DFT results

SrAu2O4 in No. 88 by r²SCAN -> calculated density 9.21 g cm⁻³, formation energy with respect to competing phases -219 meV/atom, cohesive energy of the solid 4.07 eV atom⁻¹
CsAgZnGeP4 in I-4 by r²SCAN+rVV10 -> calculated density 4.23 g cm⁻³, formation energy with respect to competing phases 119 meV/atom, cohesive energy of the solid 3.22 eV atom⁻¹
SrBeBiH in No. 186 by r²SCAN -> calculated density 6.12 g cm⁻³, formation energy with respect to competing phases 85 meV/atom, cohesive energy of the solid 3.06 eV atom⁻¹
Ba2Mg(BO3)2 in No. 166 by r²SCAN+rVV10 -> calculated density 5.13 g cm⁻³, formation energy with respect to competing phases -48 meV/atom, cohesive energy of the solid 6.35 eV atom⁻¹
TiRh3Al2 in No. 71 by r²SCAN -> calculated density 8.26 g cm⁻³, formation energy with respect to competing phases 13 meV/atom, cohesive energy of the solid 5.79 eV atom⁻¹, density of states at the Fermi level 0.57 per eV per atom
Nb24O25 in Pm-3m by r²SCAN -> calculated density 7.21 g cm⁻³, formation energy with respect to competing phases 25 meV/atom, cohesive energy of the solid 6.83 eV atom⁻¹, density of states at the Fermi level 0.35 per eV per atom
La3Pd4Sb4 in No. 71 by r²SCAN -> calculated density 8.14 g cm⁻³, formation energy with respect to competing phases 39 meV/atom, cohesive energy of the solid 4.58 eV atom⁻¹, density of states at the Fermi level 0.37 per eV per atom
WAl3 in No. 139 by r²SCAN -> calculated density 7.37 g cm⁻³, formation energy with respect to competing phases 77 meV/atom, cohesive energy of the solid 4.81 eV atom⁻¹, density of states at the Fermi level 0.60 per eV per atom
InSn4Sb in R3m, no spin by r²SCAN -> calculated density 5.68 g cm⁻³, density of states at the Fermi level 0.365 per eV per atom
NaTi2Ta4Bi2 in No. 139 by r²SCAN -> calculated density 11.21 g cm⁻³, formation energy with respect to competing phases 38 meV/atom, cohesive energy of the solid 5.36 eV atom⁻¹, density of states at the Fermi level 0.81 per eV per atom
K2NaSrCaY3Mn4O16 in No. 2 by r²SCAN -> calculated density 4.71 g cm⁻³, formation energy with respect to competing phases 44 meV/atom, cohesive energy of the solid 5.45 eV atom⁻¹
Gd2Pd2O7 in No. 74 by r²SCAN -> calculated density 7.96 g cm⁻³, formation energy with respect to competing phases 58 meV/atom, cohesive energy of the solid 5.30 eV atom⁻¹
SrHf(BO3)2 in No. 163 by r²SCAN+rVV10 -> calculated density 5.29 g cm⁻³, formation energy with respect to competing phases 7 meV/atom, cohesive energy of the solid 7.07 eV atom⁻¹
GdTi4C2O4 in No. 63 by r²SCAN -> calculated density 6.17 g cm⁻³, formation energy with respect to competing phases 64 meV/atom, cohesive energy of the solid 6.92 eV atom⁻¹, density of states at the Fermi level 0.34 per eV per atom
ScTa2N3 in No. 194 by r²SCAN -> calculated density 11.59 g cm⁻³, formation energy with respect to competing phases 11 meV/atom, cohesive energy of the solid 7.40 eV atom⁻¹, density of states at the Fermi level 0.02 per eV per atom
La2Mg2Zn2HfWO12 in No. 13 by r²SCAN -> calculated density 7.08 g cm⁻³, formation energy with respect to competing phases 59 meV/atom, cohesive energy of the solid 6.04 eV atom⁻¹